Simulation summary

## LiAgSr2Te2F2 in P-4m2
r²SCAN results
harmonic mean of the directional hole effective masses: 0.541 m_e

## CuP2MoSe6 in C2/m
rev-vdW-DF2 results
average volume per atom: 21.7 Å^3/atom

## intermetallic Sc6CrIr5 in Immm, at 3 GPa
PBEsol results
N(E) within ~0.4 eV of EF: 0.514 states/eV per atom
spin polarization near EF: -35.12 %
max. atomic spin moment ms: 2.823 Bohr magnetons

## lanthanum yttrium tantalum oxide (LaYTa2O8) in P2
HSEsol results
strong-absorption onset (α = 10 μm⁻¹): 5.985 eV
optical reflectivity at a wavelength of 589 nm: 12.21 %
index of refraction n for 589 nm light: 2.074
extinction coefficient k at 589 nm: 0.000
index of refraction n for 193 nm light: 2.966
extinction coefficient k at 193 nm: 0.513

## Ag2TeCl6 in R-3
rev-vdW-DF2 results
average volume per atom: 25.3 Å^3/atom

## CO2 (carbon dioxide) in P42/mnm, at 1 GPa
HSE06+D3 results
remark: doubtful: two programs disagree under rVV10
cell parameter a: 4.186 Å
change in cell volume: -9.247 %

## NbVB6 in Cm
r²SCAN results
theoretical density: 5.145 g/cc
mean nearest-neighbor separation: 1.888 Å
cell parameter a: 7.869 Å
b-axis length: 3.004 Å
length of lattice vector c: 6.049 Å
angle between the a and c axes of the conventional cell: 109.6 degrees

## intermetallic Cu8Ga in I4/mmm
r²SCAN results
formation energy per atom: -0.04 eV per atom